First-principles data

Task: estimate the r2SCAN+rVV10 result for NdYCl3 in C2/m, no. 12 (remark: 4f moments left out).
Answer: net magnetic moment μ 0.00 μ_B/atom

Task: estimate the r2SCAN result for the Fe8Co2Si(31-2) surface in C2/m, no. 12.
Answer: WF 4.85 eV

Q: What does r2SCAN give for Y2ZrN3 in P-3m1, no. 164?
A: The r2SCAN resistivity of a square wire of width 8 nm at 300 K, including any spin-orbit correction is 36.0 micro-ohm cm, the electron transport relaxation time τtr at 300 K (Drude model, r2SCAN, incl. any SOC correction) is 10.6 fs, the electrical resistivity due to phonon scattering at 77 K in the Ziman approximation, using r2SCAN with any correction for spin-orbit interaction is 1.32 micro-ohm cm, the Drude plasma energy at the r2SCAN level, with any correction for the spin-orbit interaction is 4.68 eV, the temperature coefficient of the phonon-limited resistivity at 300 K (r2SCAN, with any spin-orbit correction) is 0.464 % per K and the ρ_max/ρ_min over crystal directions is 1.86.

Q: What does a thermal average over PBEsol's bands (fitted to HSE06's) give for Cu2GaAlO4 in P-3m1?
A: The HSE06 conductivity effective mass of electrons is 0.565 m_e.

Q: What does r2SCAN+rVV10 give for the (0001) surface of ZnB2C8N8 (zinc tetracyanoborate) in P-3m1, no. 164?
A: The specific surface energy is 0.22 J/m².

Q: What does r2SCAN give for Hf3AlO in Cmcm?
A: The hyperbolic bandwidth is 0.00 eV, the chroma C* is 2, the L* colour parameter is 74.9, the a* value is -1, the CIELAB b* is 2 and the minimum ħω_p over polarizations is 2.34 eV.

Q: What does HSE06 give for ordered Mg0.2Cd0.8S in I-4, no. 82?
A: The net magnetic moment μ is 0.00 μ_B/atom.

Task: estimate the r2SCAN+rVV10 result for rutile SnO2 in P42/mnm (remark: or more).
Answer: CB to CB+1 separation ΔE at the CBM k-point 5.00 eV

Q: What does r2SCAN, from the Fermi surface give for HfTi4Bi4 in I4/m, no. 87?
A: The ⟨ħω_p⟩ is 2.32 eV.

Task: estimate the r2SCAN+rVV10 result for Li3MgGe in R3m, no. 160.
Answer: bulk elastic modulus 34 GPa

Task: estimate the r2SCAN result for the Hf3N(20-21) surface in P6_322, no. 182.
Answer: WF 3.17 eV

Experimentally, La2Zr2O7 (Fd-3m) has a thermal conductivity of 1.6 W/(m K) (pyrochlore, approximate).
Q: What does r2SCAN give for lanthanum zirconate pyrochlore (temperature: 300)?
A: The LTC in the direction of easiest heat flow at 300 K from the phonon Boltzmann equation at the r2SCAN level is 2.32 W/mK, the isotopically pure average lattice thermal conductivity at 300 K (r2SCAN, BTE) is 2.33 W/mK, the four-phonon (4ph) share of scattering among the phonons responsible for heat transport at 300 K from the Peierls–Boltzmann equation in r2SCAN is 14.6 %, the phonon MFP at 50% of cumulative κL at 300 K from the Boltzmann transport equation with r2SCAN is 16.5 nm, the lattice thermal conductivity κa at 300 K from r2SCAN BTE calculations is 2.32 W/mK and the phonon thermal conductivity along b at 300 K from r²SCAN Boltzmann transport calculations is 2.32 W/mK.

Task: estimate the G0W0 from r2SCAN result for Hf3AlN in Cmcm (start: r²SCAN).
Answer: G0W0 quasiparticle lifetime of electrons 2 eV above the Fermi level 6.7 fs, mean free path for inelastic scattering of 2 eV electrons at the G0W0 level 2.4 nm, G0W0 quasiparticle lifetime of holes 2 eV below the Fermi level 4.4 fs, hole λ_inel (2 eV, G₀W₀) 1.1 nm and mean free path for inelastic scattering of 5 eV electrons at the G0W0 level 0.6 nm

Task: estimate the r2SCAN result for the ordered CdSe0.5S0.5(01-18) surface in R3m, no. 160.
Answer: specific surface energy 0.40 J/m²

As measured, LuVO4 (I41/amd) has a thermal conductivity of 7.96 W/(m K) (zircon type, along a).
Q: What does Boltzmann equation in r2SCAN give for zircon-type lutetium orthovanadate in I4_1/amd, no. 141?
A: The off-diagonal fraction κOD/κL at 300 K (BTE, r2SCAN) is 5.00 %, the κph anisotropy (most conductive over least conductive direction) at T = 300 K in r2SCAN is 1.2, the κ_lat along the lowest-conductivity axis (T = 300 K, r²SCAN) is 6.42 W/mK, the mean relative phonon linewidth at 300 K (r2SCAN) is 2.3 % and the orientation-averaged phonon thermal conductivity at 300 K from r²SCAN Boltzmann transport calculations is 6.84 W/mK.

Task: estimate the r2SCAN result for HfSiS in P4/nmm, no. 129.
Answer: Ep,mid/Ep,max of the three principal plasma energies 1, solar absorptivity of a planar surface 54 %, daylight transmittance at a film thickness of 200 nm 0.00 %, LSPR quality factor −ε′/ε″ (λ = 555 nm) 0.00, R at 555 nm 43 % and polarization contrast in reflectance at 555 nm 3 points